Computed values

zinc blende Al0.67Sc0.33N with Mg on 4.17% of the cation sites and Ti on 4.17% of the cation sites, stress-free, one quasi-random Al28Sc16Ti2Mg2N48 cell by LDA (remark: not checked against measurements) -> energy relative to the wurtzite phase 116.3 meV per formula unit
Be/Sn co-doped rocksalt AlN with 12.5% Be and 12.5% Sn on the cation sites, fully relaxed Al36Be6Sn6N48 supercell, one special quasi-random structure by r2SCAN (remark: the same calculation in r2SCAN+rVV10 missed its lab check) -> energy relative to the wurtzite phase 421.5 meV per formula unit
layered hexagonal (held flat) ZnO with Mn on 8.33% of the cation sites, stress-free, one quasi-random Zn44Mn4O48 cell by LDA (remark: not checked against measurements; a structure has almost no gap, so the k-mesh may be too coarse) -> energy relative to the wurtzite phase 115.3 meV per formula unit
Be/Si co-doped rocksalt GaN with 12.5% Be and 12.5% Si on the cation sites, fully relaxed Ga36Be6Si6N48 supercell, one special quasi-random structure by r2SCAN+rVV10 (remark: this method missed its lab check) -> energy relative to the wurtzite phase 879.4 meV per formula unit
cubic zinc-blende ZnS with 33.3% of the cations substituted by Cd, fully relaxed Zn32Cd16S48 supercell, one special quasi-random structure by PBEsol (remark: not checked against measurements) -> energy relative to the wurtzite phase -5.2 meV per formula unit
zinc and molybdenum co-doped GaN, hexagonal BN-like polymorph with planarity enforced, 37.5% and 12.5% of cation sites respectively, fully relaxed Ga24Zn18Mo6N48 supercell, one special quasi-random structure by r2SCAN (remark: not checked against measurements; a structure wasn't relaxed in its final electronic state; a structure has almost no gap, so the k-mesh may be too coarse; an electronic state is unsure) -> energy relative to the wurtzite phase 223.9 meV per formula unit
Zn/Zr co-doped rocksalt Al0.75Sc0.25N with 8.33% Zn and 8.33% Zr on the cation sites, fully relaxed Al28Sc12Zr4Zn4N48 supercell, one special quasi-random structure by HSE06 on r2SCAN+rVV10 geometries (remark: the same calculation in r2SCAN+rVV10 missed its lab check) -> energy relative to the wurtzite phase 120.6 meV per formula unit
Be/Ti co-doped rocksalt GaN with 12.5% Be and 12.5% Ti on the cation sites, fully relaxed Ga36Be6Ti6N48 supercell, one special quasi-random structure by LDA (remark: the same calculation in r2SCAN+rVV10 missed its lab check) -> energy relative to the wurtzite phase 646.1 meV per formula unit
lithium and phosphorus co-doped GaN, hexagonal BN-like polymorph with planarity enforced, 8.33% and 8.33% of cation sites respectively, fully relaxed Ga40Li4P4N48 supercell, one special quasi-random structure by LDA (remark: not checked against measurements) -> energy relative to the wurtzite phase 344.2 meV per formula unit
rock-salt AlN doped with 16.7 at.% Fe (cation basis), fully relaxed Al40Fe8N48 supercell, one special quasi-random structure by LDA (remark: the same calculation in r2SCAN+rVV10 missed its lab check; an electronic state is unsure; a structure has almost no gap, so the k-mesh may be too coarse) -> energy relative to the wurtzite phase 0.2 meV per formula unit
Li/Ti co-doped rocksalt AlN with 8.33% Li and 16.7% Ti on the cation sites, fully relaxed Al36Ti8Li4N48 supercell, one special quasi-random structure by LDA (remark: the same calculation in r2SCAN+rVV10 missed its lab check) -> energy relative to the wurtzite phase 9.1 meV per formula unit
zb-GaN:Li,Hf with Li on 12.5% and Hf on 25% of cation sites, fully relaxed Ga30Hf12Li6N48 supercell, one special quasi-random structure by LDA (remark: not checked against measurements) -> energy relative to the wurtzite phase 97.6 meV per formula unit
cation-anion co-doped bulk Al0.75Sc0.25N in the graphite-like hexagonal phase (sheets held planar, Si replacing 2.08% of cations and C replacing 2.08% of anions), fully relaxed Al35Sc12SiCN47 supercell, one special quasi-random structure by r2SCAN+rVV10 (remark: not checked against measurements) -> energy relative to the wurtzite phase 126.3 meV per formula unit
layered hexagonal (held flat) AlN with Mg on 12.5% of the cation sites and Zr on 12.5% of the cation sites, with the dopants filling adjacent basal planes in turn, Al36Mg6Zr6N48 supercell, cell shape and volume relaxed to zero stress by r2SCAN+rVV10 (remark: not checked against measurements) -> energy relative to the wurtzite phase 169.1 meV per formula unit
zinc blende AlN with B on 4.17% of the cation sites and Y on 4.17% of the cation sites, stress-free, one quasi-random Al44B2Y2N48 cell by PBEsol (remark: not checked against measurements) -> energy relative to the wurtzite phase 51.6 meV per formula unit
zb-AlN:Be,Ti with Be on 12.5% and Ti on 12.5% of cation sites, fully relaxed Al36Be6Ti6N48 supercell, one special quasi-random structure by HSE06 on r2SCAN+rVV10 geometries (remark: not checked against measurements) -> energy relative to the wurtzite phase 34.9 meV per formula unit